Relaxed structures from a DFT study of Fe on In's site near the interface of amorphous HfO2 on amorphous In3GaZn2O8

They can include metastable forms and reference structures, such as a clean host or a free molecule. Learned potentials proposed many of the starting structures, and made any amorphous part.

A periodic cell (FeGa10Hf40In29O160Zn20, charge +2, net moment 1 μB), relaxed in r2SCAN:
260
Lattice="11 0 0 0 11 0 0 0 26.6804" pbc="T T T"
In 1.679 9.036 0.204
O 10.076 4.946 0.444
O 4.137 5.655 0.362
O 4.997 0.038 0.584
Fe 9.67 1.155 0.677
Ga 0.558 3.913 0.748
O 3.478 8.212 0.755
O 0.572 7.254 0.911
O 0.368 2.055 0.96
Zn 4.928 1.891 1.177
Zn 6.922 7.373 1.44
O 6.908 5.314 1.46
O 8.909 7.273 1.507
O 7.427 9.632 1.465
In 9.519 9.338 1.812
O 0.633 9.91 1.824
In 4.844 9.472 1.945
In 1.69 0.816 2.109
Zn 7.19 0.445 2.222
In 3.751 6.473 2.162
O 9.254 0.458 2.342
In 8.828 5.189 2.281
O 3.386 2.064 2.446
O 1.308 4.509 2.351
O 6.418 2.278 2.509
Zn 5.883 4.1 2.518
Ga 0.756 6.315 2.463
O 5.409 7.586 2.8
O 9.285 3.267 2.931
O 3.026 10.299 2.95
O 2.143 7.144 3.297
O 4.482 4.933 3.493
O 5.762 10.687 3.49
Zn 3.044 3.583 3.581
O 10.416 6 3.645
In 1.495 9.072 3.724
Zn 4.173 0.725 3.816
Zn 7.808 2.482 3.945
O 10.218 9.134 3.89
O 0.693 1.449 4.005
In 10.994 3.69 4.092
O 7.857 5.652 4.241
In 10.004 0.236 4.452
In 5.797 6.602 4.723
In 9.193 7.416 4.726
O 8.046 0.705 4.867
O 7.257 8.146 4.882
O 1.873 3.79 5.097
In 6.638 10.007 5.311
O 3.521 1.435 5.417
O 7.09 3.118 5.669
O 3.87 6.931 5.686
O 1.83 9.132 5.733
O 9.825 3.797 5.756
Ga 8.083 4.696 5.892
In 1.573 1.549 6.156
O 4.71 9.792 6.262
O 10.819 0.23 6.403
In 2.668 5.321 6.361
O 6.3 5.506 6.401
Ga 3.388 8.494 6.544
O 9.886 8.058 6.561
Ga 4.227 0.486 6.873
In 7.654 1.468 6.949
Zn 5.524 3.607 6.923
Zn 0.336 9.295 6.947
O 7.481 10.403 7.176
O 5.576 1.599 7.386
O 8.783 5.436 7.478
O 1.018 5.67 7.494
O 3.84 4.219 7.585
In 10.58 4.12 7.743
O 2.694 0.425 7.837
O 0.872 2.409 7.952
Ga 9.145 7.176 7.962
O 9.098 2.369 8.082
Zn 6.44 6.078 8.219
O 2.913 8.157 8.29
In 10.403 0.682 8.526
O 6.364 4.098 8.819
O 7.527 7.646 8.754
O 0.519 9.842 8.819
Zn 1.484 6.828 9.017
In 7.042 9.758 9.095
O 10.413 7.091 9.298
Zn 5.427 1.35 9.409
Zn 2.169 2.025 9.36
In 2.667 9.894 9.482
In 4.359 4.501 9.636
O 4.952 10.425 9.575
O 7.295 1.198 9.685
O 9.09 10.079 9.704
In 8.038 3.377 9.768
O 10.052 4.303 9.82
O 5.317 6.453 9.848
O 4.021 2.479 9.913
O 2.675 5.721 10.249
Ga 10.528 8.869 10.252
O 10.467 1.259 10.502
O 2.333 0.517 10.728
O 1.338 8.1 10.693
Ga 9.808 5.973 10.799
In 7.036 7.132 11.032
In 3.803 7.272 11.081
In 8.571 0.59 11.23
O 1.683 3.018 11.205
O 8.018 5.311 11.174
O 6.644 9.158 11.153
O 9.174 7.722 11.349
In 10.634 3.08 11.6
O 3.542 9.211 11.614
Ga 5.149 10.178 11.563
Zn 0.788 0.427 11.833
O 8.521 2.72 11.761
In 3.585 1.957 11.953
O 4.09 4.129 12.076
In 2.059 4.851 12.114
O 10.825 9.747 12.086
O 5.453 0.922 12.241
O 10.894 5.294 12.182
O 5.407 6.826 12.556
In 1.377 8.406 12.787
Zn 8.076 4.252 12.887
O 8.088 10.738 13.022
In 9.159 8.843 13.124
O 10.845 1.541 13.151
Ga 5.025 5.152 13.25
O 2.595 6.641 13.218
O 2.639 1.021 13.596
O 5.22 9.881 13.691
O 6.424 4.12 13.783
O 10.741 7.556 13.886
O 1.248 3.971 13.963
Zn 5.885 8.082 14.032
O 7.739 7.731 14.066
Hf 6.393 0.422 14.211
O 9.221 4.64 14.397
Hf 0 5.637 14.373
Zn 3.404 10.391 14.38
Zn 9.803 0.743 14.662
Hf 1.2 2.071 14.682
O 2.249 8.805 14.717
O 4.351 5.313 14.993
O 5.218 1.94 15.073
Hf 3.173 6.998 15.331
O 0.532 -0.001 15.393
O 8.126 0.368 15.393
Zn 8.292 6.723 15.548
O 10.43 2.44 15.662
Hf 5.843 3.892 15.741
O 4.905 8.011 15.714
O 1.511 5.941 15.845
O 2.484 2.371 16.237
O 5.875 10.77 16.2
O 7.512 2.775 16.337
O 10.01 5.965 16.267
Hf 9.252 3.885 16.4
O 7.008 5.415 16.374
O 3.171 10.69 16.377
Hf 1.359 9.758 16.657
Hf 4.368 1.231 16.82
O 7.644 7.927 17.05
Hf 7.84 0.893 17.295
O 2.551 7.813 17.316
O 10.847 8.27 17.323
Hf 5.852 8.957 17.273
O 4.696 3.42 17.353
O 0.138 4.094 17.59
Hf 0.629 6.383 17.645
O 9.576 10.668 17.635
Hf 1.997 3.269 17.929
O 8.64 4.603 18.216
O 5.959 1.286 18.29
O 9.223 2.019 18.328
Hf 7.086 5.983 18.344
Hf 9.087 8.799 18.283
O 5.31 7.291 18.396
O 7.293 10.06 18.482
O 1.375 10.61 18.526
O 3.376 1.855 18.693
O 2.197 5.142 18.732
O 4.651 9.773 18.786
O 0.871 2.092 19.12
Hf 3.522 8.04 19.183
Hf 10.494 0.495 19.287
Hf 5.208 2.977 19.409
Hf 10.055 3.628 19.436
O 6.09 4.732 19.44
O 8.364 7.163 19.448
O 10.676 5.804 19.517
O 1.458 7.665 19.717
O 10.145 9.386 19.903
Hf 2.592 0.562 20.097
Hf 6.206 10.977 20.118
O 6.772 2.21 20.497
Hf 1.502 5.727 20.622
O 3.655 6.612 20.629
O 8.712 4.453 20.734
O 4.529 1.018 20.786
O 9.885 1.897 20.761
O 2.946 9.568 20.759
O 0.726 0.099 21.041
O 7.973 10.833 20.99
O 4.283 3.658 21.127
O 0.497 3.946 21.106
Hf 9.265 6.341 21.122
Hf 0.735 8.997 21.174
O 2.3 1.893 21.709
O 5.818 9.597 21.672
Hf 7.408 3.449 21.905
O 0.097 6.949 21.866
O 7.931 7.607 22.014
Hf 0.341 2.084 22.089
Hf 4.346 5.466 22.169
O 6.338 5.132 22.393
O 2.252 5.6 22.507
Hf 7.917 9.56 22.468
Hf 4.025 9.168 22.635
Hf 4.11 2.136 22.666
O 10.074 9.319 22.655
O 1.98 8.561 22.842
O 8.747 5.437 23.009
O 4.018 0.079 23.22
O 6.149 2.273 23.227
O 4.86 7.302 23.234
O 8.749 2.735 23.258
O 3.981 4.019 23.618
Hf 7.099 6.621 23.716
O 0.586 0.688 23.784
Hf 1.329 6.861 23.765
O 0.317 3.352 23.898
O 8.53 10.882 24.1
O 7.144 8.626 24.248
Hf 10.421 10.127 24.457
Hf 7.536 1.694 24.618
Hf 9.395 4.452 24.611
O 3.217 1.874 24.738
O 10.848 5.952 24.788
O 3.84 9.148 24.846
O 6.122 0.197 24.985
O 2.775 6.29 25.011
O 10.621 2.844 25.117
O 5.697 5.765 25.068
O 0.538 8.466 25.189
Hf 4.13 0.087 25.317
O 8.326 6.195 25.391
Hf 1.279 1.641 25.502
O 7.907 3.445 25.585
Hf 3.683 4.242 25.577
Hf 4.452 7.306 25.622
Hf 7.267 9.787 25.999
O 10.67 0.328 26.108
O 9.23 9.032 26.103
O 1.923 3.57 26.253
Hf 9.982 7.071 26.273
Zn 6.582 4.59 26.372
O 2.309 0.109 26.496
O 5.117 3.159 26.453
O 8.06 0.805 26.596
O 6.002 8.259 26.621

A periodic cell (FeGa10Hf40In29O160Zn20, charge +2, net moment 1 μB), relaxed in r2SCAN:
260
Lattice="11 0 0 0 11 0 0 0 26.6804" pbc="T T T"
In 1.683 9.116 0.18
O 4.215 5.614 0.329
O 4.446 0.156 0.672
O 3.465 8.212 0.693
Fe 9.749 1.817 0.799
Ga 0.637 3.886 0.842
O 10.46 5.356 0.939
O 0.42 7.634 1.014
O 0.608 1.996 1.16
Zn 4.939 1.95 1.215
O 7.435 9.988 1.202
O 6.916 5.266 1.512
Zn 6.862 7.303 1.507
O 8.795 7.405 1.556
In 9.585 9.501 1.655
In 4.784 9.527 1.926
O 0.745 10.066 1.859
In 3.723 6.482 2.095
O 9.312 0.567 2.238
In 1.826 0.849 2.323
In 8.825 5.278 2.347
Ga 0.64 6.316 2.33
Zn 7.284 0.511 2.378
O 1.428 4.517 2.441
O 3.493 2.137 2.59
O 6.438 2.304 2.557
O 9.38 3.261 2.725
Zn 5.914 4.109 2.687
O 5.365 7.638 2.78
O 3.092 10.288 3.118
O 2.081 7.116 3.179
O 4.502 5.029 3.531
O 5.815 10.67 3.473
Zn 3.035 3.696 3.619
O 10.427 6.039 3.699
In 1.481 9.027 3.679
O 10.191 9.191 3.8
Zn 4.29 0.773 3.892
Zn 7.937 2.554 3.924
O 0.707 1.529 4.096
In 0.042 3.753 4.084
O 7.81 5.644 4.221
In 10.036 0.264 4.397
In 5.737 6.624 4.72
In 9.19 7.493 4.669
O 8.063 0.727 4.801
O 7.231 8.135 4.872
O 1.88 3.814 5.17
In 6.636 9.998 5.322
O 3.543 1.449 5.466
O 7.073 3.139 5.612
O 9.768 3.758 5.674
O 3.836 6.963 5.687
O 1.788 9.116 5.705
Ga 8.05 4.727 5.878
In 1.578 1.573 6.169
O 4.711 9.805 6.287
O 10.795 0.243 6.394
In 2.656 5.358 6.397
O 6.282 5.525 6.397
O 9.852 8.096 6.532
Ga 3.352 8.532 6.532
Ga 4.235 0.499 6.915
In 7.663 1.497 6.884
Zn 5.514 3.619 6.928
Zn 0.312 9.322 6.929
O 7.496 10.436 7.157
O 5.597 1.622 7.392
O 8.803 5.446 7.434
O 0.987 5.677 7.507
O 3.844 4.256 7.605
In 10.558 4.115 7.706
O 2.689 0.435 7.86
Ga 9.139 7.189 7.93
O 0.856 2.419 7.959
O 9.082 2.389 8.055
Zn 6.406 6.106 8.213
O 2.89 8.172 8.28
In 10.385 0.692 8.511
O 7.52 7.66 8.73
O 6.364 4.123 8.816
O 0.504 9.853 8.811
Zn 1.469 6.84 9.021
In 7.041 9.778 9.081
O 10.393 7.111 9.283
Zn 5.441 1.375 9.417
Zn 2.163 2.03 9.364
In 2.648 9.895 9.487
O 4.962 10.445 9.562
O 7.303 1.22 9.697
In 4.359 4.513 9.65
O 9.079 10.094 9.7
In 8.033 3.384 9.76
O 10.04 4.313 9.802
O 4.019 2.488 9.916
O 5.31 6.473 9.853
Ga 10.515 8.881 10.241
O 2.67 5.736 10.252
O 10.461 1.272 10.49
O 2.331 0.523 10.736
O 1.326 8.117 10.69
Ga 9.8 5.982 10.781
In 7.033 7.148 11.022
In 3.8 7.277 11.102
O 6.648 9.174 11.149
In 8.572 0.602 11.234
O 1.682 3.026 11.204
O 8.01 5.324 11.168
O 9.167 7.732 11.344
In 10.63 3.093 11.585
O 3.545 9.224 11.602
Ga 5.151 10.192 11.551
Zn 0.777 0.44 11.826
O 8.523 2.735 11.759
In 3.582 1.963 11.955
O 4.089 4.141 12.078
In 2.055 4.86 12.111
O 10.814 9.761 12.082
O 5.45 0.93 12.244
O 10.89 5.306 12.168
O 5.416 6.832 12.562
In 1.37 8.421 12.784
Zn 8.068 4.265 12.878
O 8.09 10.755 13.029
O 10.842 1.552 13.148
In 9.154 8.853 13.119
O 2.607 6.659 13.203
Ga 5.027 5.158 13.255
O 2.639 1.038 13.605
O 5.217 9.89 13.696
O 6.422 4.121 13.787
O 10.738 7.567 13.878
O 1.24 3.98 13.959
Zn 5.884 8.093 14.034
O 7.74 7.754 14.08
Hf 6.395 0.423 14.219
O 9.214 4.653 14.389
Hf 10.992 5.647 14.36
Zn 3.401 10.405 14.383
Zn 9.796 0.75 14.655
Hf 1.192 2.08 14.684
O 2.248 8.815 14.714
O 4.353 5.321 14.998
O 5.22 1.941 15.08
Hf 3.176 7.012 15.328
O 0.528 0.011 15.399
O 8.129 0.357 15.408
Zn 8.293 6.738 15.554
O 10.414 2.447 15.661
Hf 5.845 3.894 15.746
O 4.911 8.018 15.721
O 1.509 5.957 15.822
O 2.479 2.385 16.241
O 5.877 10.771 16.211
O 7.513 2.772 16.346
O 10.012 5.973 16.259
Hf 9.241 3.899 16.387
O 7.02 5.412 16.377
O 3.167 10.697 16.384
Hf 1.352 9.768 16.664
Hf 4.373 1.231 16.826
O 7.655 7.93 17.065
Hf 7.843 0.886 17.31
O 2.551 7.816 17.317
O 10.851 8.273 17.334
Hf 5.864 8.955 17.281
O 4.708 3.414 17.363
O 0.139 4.095 17.579
Hf 0.634 6.381 17.628
O 9.584 10.663 17.672
Hf 1.994 3.264 17.937
O 8.653 4.606 18.213
O 5.963 1.275 18.303
Hf 9.1 8.79 18.309
O 9.201 2.003 18.373
Hf 7.093 5.979 18.354
O 5.321 7.291 18.396
O 7.3 10.054 18.506
O 1.374 10.602 18.533
O 3.372 1.851 18.695
O 2.2 5.154 18.701
O 4.657 9.773 18.8
O 0.841 2.082 19.108
Hf 3.526 8.043 19.184
Hf 10.477 0.494 19.336
Hf 5.215 2.966 19.414
Hf 10.075 3.622 19.421
O 6.106 4.72 19.452
O 10.688 5.836 19.501
O 8.367 7.151 19.463
O 1.477 7.685 19.748
O 10.14 9.361 19.949
Hf 2.6 0.532 20.084
Hf 6.212 10.961 20.142
O 6.785 2.18 20.51
Hf 1.538 5.737 20.609
O 3.682 6.583 20.586
O 8.717 4.435 20.726
O 4.536 1.002 20.781
O 9.869 1.932 20.817
O 2.957 9.563 20.781
O 0.736 0.086 21.041
O 0.525 3.976 21.03
O 7.98 10.794 21.037
O 4.273 3.652 21.108
Hf 9.32 6.306 21.11
Hf 0.75 9.003 21.213
O 2.312 1.883 21.668
O 5.832 9.564 21.701
Hf 7.481 3.386 21.895
O 0.12 6.953 21.895
O 7.974 7.509 22.032
Hf 0.383 2.126 22.109
Hf 4.39 5.476 22.144
O 6.409 5.05 22.412
O 2.297 5.619 22.492
Hf 7.94 9.467 22.466
Hf 4.064 2.156 22.659
Hf 4.036 9.176 22.669
O 10.038 9.345 22.742
O 1.996 8.568 22.875
O 8.918 5.348 23.037
O 4.045 0.117 23.241
O 6.125 2.2 23.2
O 4.779 7.268 23.23
O 8.701 2.688 23.4
O 4.039 4.044 23.59
O 0.451 0.685 23.74
Hf 7.27 6.425 23.751
Hf 1.342 6.852 23.772
O 0.338 3.225 23.853
O 7.143 8.423 24.229
O 8.364 10.791 24.199
Hf 7.387 1.586 24.587
Hf 9.692 4.223 24.568
Hf 10.396 10.166 24.557
O 3.112 1.979 24.699
O 3.946 9.167 24.834
O 10.945 5.852 24.883
O 5.784 5.749 25.039
O 2.787 6.271 25.024
O 0.487 8.427 25.162
Hf 3.937 0.17 25.327
O 6.079 0.189 25.307
Hf 0.975 1.817 25.421
Hf 3.661 4.188 25.54
O 8.437 5.918 25.484
Hf 4.475 7.283 25.537
O 7.865 3.234 25.84
Hf 7.207 9.591 25.899
O 2.006 0.014 26.018
O 10.352 0.55 26.107
O 9.215 8.997 26.092
O 10.342 3.107 26.22
O 1.917 3.623 26.251
Hf 10.012 7.044 26.296
O 5.128 3.103 26.384
Zn 6.487 4.607 26.451
O 8.063 1.923 26.646
O 5.996 8.176 26.668

A periodic cell (FeGa10Hf40In29O160Zn20, charge -1, net moment 4 μB), relaxed in r2SCAN:
260
Lattice="11 0 0 0 11 0 0 0 26.6804" pbc="T T T"
In 1.792 9.226 0.255
O 4.411 5.641 0.369
O 5.124 10.907 0.45
Ga 0.852 4.089 0.724
O 3.557 8.245 0.698
Zn 7.856 2.488 0.914
O 10.448 5.331 0.852
Fe 10.136 1.612 1.046
O 0.58 7.634 1.027
Zn 5.036 1.749 1.107
O 7.047 5.398 1.448
Zn 6.978 7.473 1.464
O 7.324 9.556 1.521
O 8.97 7.38 1.619
In 9.492 9.502 1.823
O 1.965 5.079 1.941
O 0.779 10.114 1.911
In 1.915 0.906 2.018
O 0.697 2.658 1.977
In 3.684 6.59 2.084
In 5.15 9.666 2.139
O 6.461 2.532 2.241
O 9.451 0.5 2.426
O 3.597 2.151 2.446
Zn 5.817 4.306 2.412
In 8.924 5.249 2.359
Ga 0.784 6.457 2.439
O 9.098 3.172 2.735
O 5.412 7.655 2.808
O 3.2 10.398 2.975
Zn 2.975 3.826 3.233
O 2.155 7.317 3.359
O 4.525 5.097 3.502
O 10.546 5.904 3.67
In 1.604 9.234 3.747
O 5.79 10.902 3.739
Zn 7.599 2.065 3.75
Zn 4.186 0.897 3.923
O 10.289 9.083 3.885
In 10.96 3.361 3.962
O 7.921 5.668 4.226
O 0.772 1.264 4.264
In 10.026 0.126 4.481
In 5.763 6.608 4.693
In 9.248 7.387 4.661
O 1.838 3.925 4.779
O 8.111 0.633 4.959
O 7.281 8.098 4.964
In 6.668 9.97 5.362
O 7.02 3.023 5.516
O 3.5 1.435 5.571
O 9.798 3.626 5.65
Ga 8.076 4.571 5.753
O 3.873 6.903 5.792
O 1.889 9.213 5.828
In 2.606 5.246 6.189
In 1.538 1.289 6.259
O 6.3 5.41 6.307
O 4.761 9.713 6.435
O 10.712 0.079 6.532
O 9.916 7.96 6.542
Ga 3.4 8.453 6.639
Zn 5.475 3.54 6.767
Ga 4.261 0.432 6.932
In 7.657 1.472 6.884
Zn 0.317 9.206 6.972
O 7.503 10.4 7.239
O 5.599 1.571 7.424
O 8.776 5.337 7.369
O 1.007 5.55 7.447
O 3.806 4.169 7.456
In 10.535 4.013 7.668
O 2.712 0.359 7.903
Ga 9.126 7.072 7.899
O 0.832 2.322 7.957
O 9.059 2.324 8.094
Zn 6.484 5.982 8.109
O 2.953 8.089 8.442
In 10.295 0.578 8.572
O 7.529 7.571 8.719
O 6.36 4.029 8.766
O 0.512 9.747 8.88
Zn 1.392 6.69 8.978
In 7.031 9.709 9.104
O 10.372 7.015 9.262
Zn 5.432 1.336 9.433
Zn 2.091 2.032 9.403
In 4.34 4.435 9.486
In 2.623 9.93 9.496
O 4.937 10.41 9.601
O 5.329 6.375 9.713
O 7.285 1.175 9.775
In 8.011 3.321 9.779
O 10.017 4.25 9.794
O 9.067 10.031 9.752
O 3.985 2.448 9.904
O 2.676 5.625 10.175
Ga 10.505 8.779 10.268
O 10.439 1.227 10.523
In 3.756 7.34 10.65
O 1.274 7.895 10.74
O 2.289 0.514 10.771
Ga 9.776 5.911 10.777
In 6.976 7.054 10.998
O 6.583 9.075 11.133
O 1.637 3.01 11.185
O 7.978 5.259 11.166
In 8.566 0.565 11.294
O 9.139 7.662 11.324
In 10.606 3.057 11.637
O 3.485 9.145 11.551
Ga 5.106 10.133 11.572
O 8.5 2.701 11.803
Zn 0.747 0.381 11.877
In 3.55 1.952 11.963
O 4.023 4.073 12.121
In 2.036 4.849 12.074
O 10.809 9.678 12.069
O 5.407 0.894 12.242
O 10.859 5.257 12.166
O 5.238 6.803 12.438
In 1.349 8.325 12.792
Zn 8.082 4.252 12.922
O 8.038 10.659 13.046
In 9.11 8.775 13.108
O 10.777 1.487 13.171
Ga 4.971 5.149 13.224
O 2.25 6.475 13.435
O 2.584 0.994 13.579
O 5.165 9.844 13.644
O 6.402 4.164 13.767
O 1.189 3.887 13.932
O 10.667 7.553 13.924
Zn 5.796 8.017 13.931
O 7.655 7.645 14.002
Hf 6.337 0.406 14.214
O 9.257 4.631 14.404
Hf 0.066 5.638 14.388
Zn 3.36 10.371 14.358
Zn 9.759 0.707 14.72
Hf 1.157 2.032 14.7
O 2.242 8.771 14.69
O 4.327 5.322 14.982
O 5.211 1.95 15.066
O 8.049 0.425 15.408
Hf 3.101 6.964 15.383
O 0.457 10.928 15.386
Zn 8.304 6.726 15.523
O 10.406 2.412 15.699
Hf 5.83 3.915 15.739
O 4.875 7.974 15.653
O 1.511 5.829 15.949
O 5.796 10.757 16.148
O 2.45 2.413 16.221
O 10.021 5.986 16.263
O 3.081 10.76 16.301
O 7.499 2.818 16.361
Hf 9.262 3.906 16.415
O 6.982 5.452 16.359
Hf 1.349 9.742 16.676
Hf 4.33 1.243 16.828
O 7.64 7.952 17.02
Hf 5.796 8.932 17.176
Hf 7.787 0.942 17.332
O 4.68 3.414 17.318
O 2.49 7.839 17.302
O 10.792 8.307 17.389
O 0.104 4.105 17.617
Hf 0.631 6.437 17.707
O 9.479 10.698 17.667
Hf 1.985 3.329 17.916
O 8.619 4.648 18.219
O 5.934 1.283 18.3
O 9.2 2.065 18.32
Hf 7.084 6.029 18.329
Hf 9.024 8.82 18.329
O 5.299 7.387 18.408
O 4.478 9.892 18.512
O 7.209 10.034 18.493
O 1.272 10.673 18.479
O 3.346 1.901 18.662
O 2.18 5.172 18.75
O 0.866 2.131 19.127
Hf 10.463 0.559 19.263
O 5.97 4.834 19.318
Hf 5.236 3.018 19.434
Hf 3.595 8.14 19.361
Hf 10.032 3.672 19.454
O 10.666 5.863 19.523
O 8.351 7.19 19.478
O 1.468 7.704 19.731
O 9.99 9.488 20.008
Hf 5.887 10.693 20.018
Hf 2.493 0.66 20.064
O 6.817 2.475 20.504
O 4.511 1.038 20.702
Hf 1.519 5.773 20.667
O 3.614 6.595 20.684
O 2.716 9.693 20.718
O 9.821 1.941 20.771
O 8.71 4.502 20.753
O 5.087 9.032 20.897
O 0.643 0.172 21.01
O 0.489 3.991 21.044
O 4.277 3.707 21.127
Hf 9.288 6.346 21.159
Hf 0.702 9.064 21.199
O 7.335 10.668 21.343
O 2.296 1.929 21.679
O 0.094 6.97 21.889
Hf 7.464 3.511 22.016
Hf 0.34 2.15 22.098
O 8.014 7.616 22.07
Hf 4.383 5.49 22.24
O 6.402 5.227 22.357
Hf 4.137 2.137 22.627
O 2.25 5.626 22.557
Hf 3.911 9.114 22.582
Hf 8.232 9.547 22.629
O 1.971 8.536 22.812
O 10.242 9.382 22.785
O 4.175 0.013 23.082
O 8.835 5.368 23.131
O 6.155 2.352 23.23
O 4.851 7.375 23.28
O 8.797 2.699 23.398
O 4.016 4.026 23.616
O 0.585 0.679 23.72
O 0.379 3.254 23.834
Hf 7.246 6.625 23.79
Hf 1.352 6.854 23.863
O 7.358 8.666 24.243
O 8.642 10.975 24.158
O 3.177 1.8 24.501
Hf 7.468 1.666 24.676
Hf 9.707 4.195 24.657
Hf 10.484 10.247 24.692
O 6.128 0.108 24.834
O 5.724 5.722 24.948
O 10.918 5.899 24.919
O 3.74 9.187 24.855
O 2.81 6.296 25.067
Hf 4.136 0.113 25.241
O 0.573 8.504 25.235
Hf 1.191 1.876 25.276
O 8.397 6.224 25.516
Hf 3.96 4.226 25.609
Hf 4.477 7.369 25.618
O 8.026 3.444 25.755
Hf 7.234 9.878 26.129
O 10.915 0.489 26.205
O 5.281 2.892 26.231
O 9.27 9.168 26.248
O 10.639 3.016 26.253
O 2.2 3.508 26.264
Zn 6.899 4.979 26.28
Hf 10.067 7.139 26.401
O 2.441 0.333 26.541
O 7.935 0.862 26.544
O 6.139 8.137 26.451
